DFT results

Compound & Symmetry & Case & expt. & Method & Remark & Result \\
\hline
SrCaO2 & P4/mmm, tetragonal & - & - & r2SCAN & - & average high-frequency dielectric constant 3.531; mean long-wavelength refractive index 1.879; Δn (ne − no) 0.001 \\
Cs3AuBr2 & I4/mmm, tetragonal & - & - & LDA & - & average high-frequency dielectric constant 2.965; mean long-wavelength refractive index 1.722; Δn (ne − no) -0.025 \\
MgZn2SeTeS & Cm & - & - & PBEsol & doubtful & average high-frequency dielectric constant 6.741; mean long-wavelength refractive index 2.596 \\
BeCu2Cl4 & I-42m, tetragonal & - & - & r²SCAN+D4 & - & average high-frequency dielectric constant 3.478; mean long-wavelength refractive index 1.865; Δn (ne − no) -0.015 \\
K2InBiIBr5 & P1, triclinic & - & - & PBEsol & - & average high-frequency dielectric constant 5.128; mean long-wavelength refractive index 2.265 \\
BaMoSe4 & I41/a, tetragonal & - & - & PBEsol & doubtful & average high-frequency dielectric constant 9.639; mean long-wavelength refractive index 3.105 \\
NaLaHfSnO6 & R3, rhombohedral & - & - & PBEsol & - & average high-frequency dielectric constant 4.490; mean long-wavelength refractive index 2.119; Δn (ne − no) -0.058 \\
CaMgAsN3 & P21, monoclinic & - & - & r²SCAN+D4 & - & average high-frequency dielectric constant 4.564; mean long-wavelength refractive index 2.136 \\
Ba2LaAsO6 & C2/m & - & - & SG4 & - & average high-frequency dielectric constant 4.562; mean long-wavelength refractive index 2.136 \\
Fr3At2IBr3Cl3 & Cm, monoclinic & - & - & r²SCAN+D3(BJ)-ATM & - & average high-frequency dielectric constant 3.417; mean long-wavelength refractive index 1.849 \\
Rb2KNa3F6 & C2, monoclinic & - & - & r²SCAN+D3(BJ) & - & average high-frequency dielectric constant 1.921; mean long-wavelength refractive index 1.386 \\
BiF3 & Cmcm, orthorhombic & - & BiF3 (cubic, Fm-3m): refractive index 1.74 (at 589 nm) & EV93 & - & average high-frequency dielectric constant 3.421; mean long-wavelength refractive index 1.850 \\
KTiF5 & Immm & on the lattice of KZrF5 & - & SG4 & - & average high-frequency dielectric constant 1.993; mean long-wavelength refractive index 1.412 \\
HfTi3Si2C6 & P3m1, trigonal & (0001)-plane biaxial strain: -1.5% & - & r2SCAN & doubtful & average high-frequency dielectric constant 14.08; mean long-wavelength refractive index 3.752 \\
Hg2SiSe3S & P1, triclinic & - & - & r2SCAN & - & average high-frequency dielectric constant 7.975; mean long-wavelength refractive index 2.824 \\
Zn3CdTe4 & Amm2, orthorhombic & - & - & r2SCAN & - & average high-frequency dielectric constant 7.271; mean long-wavelength refractive index 2.696 \\
Na2YAgIBr5 & P1 & - & - & PBEsol & - & average high-frequency dielectric constant 3.485; mean long-wavelength refractive index 1.867 \\
Bi2O2S & Pnnm, orthorhombic & at a pressure of 4 GPa & - & r2SCAN & - & average high-frequency dielectric constant 9.720; mean long-wavelength refractive index 3.118 \\
KGaO2 & P63/mmc & - & - & AK13 & - & average high-frequency dielectric constant 3.265; mean long-wavelength refractive index 1.807; Δn (ne − no) -0.092 \\
Li2LaBiSe2S2 & P2/m & - & - & SOGGA & - & average high-frequency dielectric constant 8.259; mean long-wavelength refractive index 2.874 \\
YAgSn2S4 & P2/m, monoclinic & [001] axis strained uniaxially by +1% & - & PBEsol & doubtful & average high-frequency dielectric constant 13.70; mean long-wavelength refractive index 3.701 \\
Cd2Zn2S3Se & Cmm2, orthorhombic & [010] axis strained uniaxially by +3.6% & - & PBEsol & doubtful & average high-frequency dielectric constant 6.682; mean long-wavelength refractive index 2.585 \\
CsPdBr3 & C2/m, monoclinic & (100)-plane biaxial strain: +1.5% & - & PBEsol & doubtful & average high-frequency dielectric constant 3.939; mean long-wavelength refractive index 1.985 \\
Cs4SiGeS6 & Cm, monoclinic & - & - & PBEsol & - & average high-frequency dielectric constant 3.719; mean long-wavelength refractive index 1.928 \\
AgAlTeSe & I212121, orthorhombic & - & - & PBEsol & doubtful & average high-frequency dielectric constant 8.336; mean long-wavelength refractive index 2.887 \\
Ba5SrSSe3Te2 & Cm & - & - & r2SCAN & - & average high-frequency dielectric constant 4.926; mean long-wavelength refractive index 2.220 \\
Ga2AlBAs4 & P-42m, tetragonal & - & - & PBEsol & doubtful & average high-frequency dielectric constant 12.91; mean long-wavelength refractive index 3.593 \\
CaMgSe2 & C2/m, monoclinic & - & - & PBEsol & - & average high-frequency dielectric constant 4.954; mean long-wavelength refractive index 2.226 \\
PbZn3S4 & I-42m, tetragonal & - & - & r2SCAN & - & average high-frequency dielectric constant 6.126; mean long-wavelength refractive index 2.475 \\
KAgAlGaS4 & I-4, tetragonal & - & - & PBEsol & - & average high-frequency dielectric constant 5.439; mean long-wavelength refractive index 2.332 \\
AuInTe2 & P1, triclinic & (001)-plane biaxial strain: +0.8% & AuInTe2 (amorphous): refractive index 3.8 (film, at 650 nm) & PBEsol & doubtful & average high-frequency dielectric constant 15.70; mean long-wavelength refractive index 3.962 \\
CaCu2Te2 & P-3m1, trigonal & - & - & PBEsol & doubtful & average high-frequency dielectric constant 11.38; mean long-wavelength refractive index 3.373 \\